{"compound": "wurtzite GaN", "space_group": "P63mc, #186", "system": "Rh substituting for Ga (Rh_Ga), charge -1, spin 3/2, about C3v symmetry, nucleus: Ga with 4 N at 1.93 to 1.95 Å, 6.38 Å from the atom with the most spin, mean of 6 alike", "method": "r2SCAN on HSE06 geometries", "remark": "the isotropic part lacks core polarization; in a test radical the isotropic part was over 25% off the all-electron value", "gallium-69 contact hyperfine constant [MHz]": 3.13, "b(⁶⁹Ga) (axial hf term, A∥ = a + 2b) [MHz]": 0.18}